Calculated properties

At the r2SCAN+rVV10 level, the band of the Mo-O stretch of O bonded to Mo and Si (mixed with the Si-O stretch of O bonded to Mo and Si; motion of the slab's own bonds; one mode per cell) at the reacting site after the step O-H* + MoO2Cl2 → O-MoO2Cl* + HCl on Si(100)-(2×1), with one OH and one H on each dimer, and every OH on the same side of the row (1.2 nm² cell) (remark: the product may have lower forms) shows a ν̃_harm of 554 cm⁻¹ and a harmonic wavenumber ν̃ of the deuterated analogue (D instead of H) of 553 cm⁻¹.
At the DFT-HSE06 level, a carbon-on-lanthanum substitution in A-La<sub>2</sub>O<sub>3</sub> (remark: r2SCAN misplaces the host's 4f levels; the host's gap may be too narrow; this method missed its lab check) shows a (-1/+1) charge transition level above the VBM of 4.00 eV and a (-1/+1) charge transition level below the CBM of 1.28 eV.
According to RPBE, an ordinary In-O bond in the near-interface region of a-SiO<sub>2</sub> on a-InGaZnO<sub>4</sub>, model 2 (0.4 Å into the amorphous SiO2 from interface 1, total charge 0, reaction: In-O + HF → In-F + H-O) (remark: one path at one site in one model; the bonds that change differ from those named; the end is hardly a minimum; not checked against measurements) has a ΔE = E<sub>final</sub> − E<sub>initial</sub> of 1.22 eV.
According to ωB97M-V//ωB97X-D3(BJ), the gas-phase dissociative electron attachment e⁻ + MoO2(NMe2) → MoO2⁻ + NMe2 (remark: not checked against measurements) has a thermodynamic energy threshold E<sub>thr</sub> at 0 K of 1.73 eV.
According to r2SCAN with half a core hole, an O atom (of a hydroxyl; neighbours Zn at 1.91 Å (which has 4 O), Ga at 2.13 Å (5 O), In at 2.31 Å (6 O); H at 0.979 Å; 0.98 Å from the defect) at interstitial H (charge +1; as a hydroxyl; nearest metals Zn at 2.2 Å, In at 2.5 Å, In at 2.6 Å, Ga at 2.6 Å and In at 2.7 Å) in amorphous InGaZnO4 (remark: such values missed their lab check; a learned potential made the glass) has an O K-edge absorption onset shift relative to the same atom without the defect of 2.28 eV and a shift in the center of gravity of the O K-edge absorption relative to the same atom without the defect of 1.18 eV.
According to one-shot HSE06 on r2SCAN+rVV10 orbitals and geometries, an unsupported 6-cation-layer (100) slab cleaved from ferroelectric o-Hf<sub>0.5</sub>Zr<sub>0.5</sub>O<sub>2</sub> (Pca21) (polar axis c, Hf and Zr in alternate planes, with 1 × (O replaced by 2 Cl) on each face per 26 Å² cell) (remark: not checked against measurements) has a γ<sub>surf</sub> (mean of both faces, relative to the crystal and free HCl and H2O at 0 K) of 1.04 J m⁻², an E − E<sub>ref</sub> (ref.: bulk monoclinic P21/c with isolated HCl and H<sub>2</sub>O at 0 K) of 341.6 meV per cation, an energy of the parent bulk crystal relative to the bulk monoclinic (P21/c) phase of 66.1 meV per cation, a reaction energy ΔE<sub>r</sub> of the pristine film with HCl, releasing H<sub>2</sub>O, per O replaced by 2 Cl (negative if favourable) of -0.657 eV and a change in ionization potential relative to the bare film (from the bulk VBM, averaged over both surfaces) of 1.27 eV.
At the optB88-vdW//r2SCAN+rVV10 level, the reaction AlMe2(OiPr) → AlCH3* + CH3* + C3H7O* (in which further bonds part too; AlMe2(OiPr) = isopropoxodimethylaluminium) on clean Co(0001) (0.84 nm² cell) (remark: not checked against measurements; other bonds change too) shows an energy change of reaction from isolated reactants to adsorbed products of -1.66 eV.
According to ωB97M-V/C-PCM//B3LYP-D4, the aqueous cleavage of the Si-O bond of Si(CH3)3-OSi(CH3)2(OSi(CH3)3) by OH⁻ (3 further explicit waters, etchant at 1 mol/L, associative path) (remark: this method missed its lab check; the change with temperature is unreliable) has a log10 of the Eyring rate constant per bond (s⁻¹) at 80 °C and 1 M etchant of -1.5.